When Bi₂Ra₂Zn in Ibam is calculated with r2SCAN+rVV10 shifted to the HSE06 gap, the a-axis refractive index at 589 nm is 4.04, the index of refraction along b at a wavelength of 589 nm is 3.94 and the refractive index for 589 nm light polarised parallel to the c-axis is 3.85.
We ran r2SCAN+rVV10 shifted to the HSE06 gap on NaLiHgBr4 in Imma and found that its a-axis refractive index at 589 nm is 2.04, its index of refraction along b at a wavelength of 589 nm is 1.99 and its refractive index for 589 nm light polarised parallel to the c-axis is 2.02.
When Cl₄NV in P1̄ is calculated with r2SCAN+U+rVV10 shifted to the HSE06 gap, the 589 nm refractive index along an indicatrix axis inclined at 33° to a is 2.07, the principal refractive index at 589 nm (axis inclined 47° to c) is 2.17 and the principal refractive index at 589 nm (axis inclined 52° to c) is 2.63.
When Cs2ZnCoO4 in Fddd is calculated with r2SCAN+U shifted to the HSE06 gap, the a-axis refractive index at 589 nm is 2.07, the index of refraction along b at a wavelength of 589 nm is 1.85 and the refractive index for 589 nm light polarised parallel to the c-axis is 1.81.
When Br₁₀FeY₆ in P1̄ is calculated with r2SCAN+rVV10 shifted to the HSE06 gap, the 589 nm refractive index along an indicatrix axis inclined at 16° to a is 2.55, the principal refractive index at 589 nm (axis inclined 16° to c) is 2.59 and the principal refractive index at 589 nm (46° from b) is 2.66.
When CuScSe₃Sr in Cmcm is calculated with r2SCAN shifted to the HSE06 gap, the a-axis refractive index at 589 nm is 3.03, the index of refraction along b at a wavelength of 589 nm is 2.91 and the refractive index for 589 nm light polarised parallel to the c-axis is 3.10.
We ran r2SCAN+rVV10 shifted to the HSE06 gap on K₃Se₆Tm₂Y in C2/m and found that its n(589 nm, E ⊥ ab) is 2.29, its a-axis refractive index at 589 nm is 2.45 and its index of refraction along b at a wavelength of 589 nm is 2.45.
We ran r2SCAN+rVV10 shifted to the HSE06 gap on C14H17BrN2 in P21 and found that its index of refraction along b at a wavelength of 589 nm is 1.68, its principal refractive index at 589 nm (axis inclined 35° to c) is 1.79 and its 589 nm refractive index along an indicatrix axis inclined at 41° to a is 1.86.